DFT results

Calculations on InSn intermetallic in P63/mmc with PBEsol (remark: doubtful) yield a relative energy vs. the C2/m polymorph of 83.99 meV atom⁻¹. With PBEsol, we obtain for NaIn in Pm-3m (remark: doubtful: it includes the strain energy of another functional's geometry) a relative energy vs. the C2/m polymorph of 30.08 meV atom⁻¹. With LDA, we obtain for M'-YTaO4 in P2/c (remark: doubtful: it includes the strain energy of another functional's geometry) a relative energy vs. the C2/m polymorph of -111.0 meV atom⁻¹. Calculations on Se in Pbam with LDA (remark: doubtful: it includes the strain energy of another functional's geometry) yield a relative energy vs. the C2/m polymorph of 0.61 meV atom⁻¹. With LAK, we obtain for L10 NiFe in P4/mmm (remark: doubtful: it includes the strain energy of another functional's geometry) a relative energy vs. the C2/m polymorph of -47.15 meV atom⁻¹. Calculations on ScAlN2 in Pna21 with RPBE (remark: doubtful: it includes the strain energy of another functional's geometry) yield a relative energy vs. the C2/m polymorph of -77.05 meV atom⁻¹. Calculations on titanium niobium nitride (TiNbN2) in P4/mmm with PBE (remark: doubtful: it includes the strain energy of another functional's geometry) yield a relative energy vs. the C2/m polymorph of 9.72 meV atom⁻¹. Calculations on TaSrNO2 in Pmm2 with PBEsol yield a relative energy vs. the C2/m polymorph of 42.58 meV atom⁻¹. Calculations on PdNi in R-3m with optB88-vdW (remark: doubtful: it includes the strain energy of another functional's geometry) yield a relative energy vs. the C2/m polymorph of 33.96 meV atom⁻¹. With LAK, we obtain for D022 TiAl3 in I4/mmm (remark: doubtful: it includes the strain energy of another functional's geometry) a relative energy vs. the C2/m polymorph of -274.7 meV atom⁻¹. Calculations on α-gallium sesquioxide with LDA (remark: doubtful: it includes the strain energy of another functional's geometry) yield a relative energy vs. the C2/m polymorph of 0.83 meV atom⁻¹. Calculations on Mg3ZnO4 in P4/mmm with revPBE+D3 (remark: doubtful: it includes the strain energy of another functional's geometry) yield a relative energy vs. the C2/m polymorph of 2.20 meV atom⁻¹.